DFT results

compound & symmetry & system & method & result \\
\hline
B2 RhTi & - & - & PBEsol+DMFT & largest lasting moment of a d shell in the paramagnet 0.195 μB; largest instantaneous moment of a d shell 1.589 μB; mass enhancement of the quasiparticles 1.210 \\
Ge$_6$S$_3$Se$_2$Te & Cm, monoclinic & biaxial ε$_∥$ = +2.4%, (001) plane & PBEsol & energy relative to the unstrained cell 8.901 meV/atom; mean in-plane stress, positive in tension 2.809 GPa \\
C$_2$H$_6$N$_4$Se$_2$ & P2$_1$/c, monoclinic & +1.5% (001) biaxial strain, out-of-plane dimension fixed & DD-RSH-CAM & theoretical band gap 3.10 eV \\
InGaCrAlO$_6$ & R3, rhombohedral & up-up-down magnetic order & PBEsol+U & net moment 0.10 μB/atom \\